First-principles data

ReCoP [Pnma] by r2SCAN → maximum magnetic moment on an individual atom 0.82 μ_B, magnetization 0.32 T, unsigned degree of spin polarisation at E_F 9 %, energy advantage of parallel spin alignment over the best alternative arrangement 16 meV per magnetic atom
CeAlSi2 [P-3m1] by r2SCAN → formation energy per atom -0.53 eV atom⁻¹
Si: silicon with 1 As added and 2 Si removed, structure d62ad5 by PBEsol → relative energy (starting structure = 0) -0.74 eV
GdHSe [P-6m2] by r2SCAN → formation energy per atom -1.64 eV atom⁻¹
Ba2CaH6 [P-62m] by r2SCAN → mass density 3.77 g/cm^3, decomposition energy ΔE_d (compound minus competing phases) 32 meV atom⁻¹, crystal binding energy relative to isolated atoms 2.86 eV atom⁻¹
BaGdPt2 [Pmmn] by r2SCAN → computed band gap 0.00 eV
ZnSe with 25% ZnS, doped with 10^15.3 cm⁻³ Li, grown at 1000 °C with anion share 1 and 10^−1 bar of hydrogen, annealed at 500 °C by r²SCAN (remark: hydrogen from H2 or its compound with the anion, whichever gives it the lower chemical potential; in holes, at the solubility limit) → log10 of the maximum achievable doping in cm⁻³ 20.06
CuIn2Se3Br [Cm] by r2SCAN → mass density 5.16 g/cm^3, decomposition energy ΔE_d (compound minus competing phases) 65 meV atom⁻¹, crystal binding energy relative to isolated atoms 3.13 eV atom⁻¹